Simulation summary

compound & symmetry & method & lightness (L*) & color coordinate a* & b* & C* \\
\hline
tetragonal Ba₂Ga₃Al₄Ge & No. 115 & r2SCAN & 81 & -1 & -2 & 2 \\
RuIr5B4 & C2/m & r2SCAN & 77 & 1 & 6 & 6 \\
CaAu4Zn2 & I4/mmm & r2SCAN & 87 & 0.00 & 4 & 4 \\
cubic Y₄GeAs₃ & No. 221 & r2SCAN & 63 & 1 & 1 & 2 \\
tetragonal Ti₂TaFe₃ & No. 123 & r2SCAN & 79 & 1 & 1 & 1 \\
orthorhombic FeCo₂Ni & No. 67 & r2SCAN & 83 & 0.00 & 4 & 4 \\
tetragonal Ca₅Ag₄Al & No. 123 & r2SCAN & 80 & 3 & 9 & 10 \\
rhombohedral La₃Pd₈Au & No. 160 & r2SCAN & 78 & -2 & 1 & 2 \\
cubic Co₇Zn & No. 225 & r2SCAN & 83 & -1 & 8 & 8 \\
Sr2Pt3Al9 & Cmcm & r2SCAN & 78 & -2 & -1 & 2 \\
hexagonal Pd₆Sb₂As & No. 189 & r2SCAN & 79 & 0.00 & 12 & 12 \\
Ni2Pt3Au & P4/mmm & r2SCAN & 85 & 0.00 & 2 & 2 \\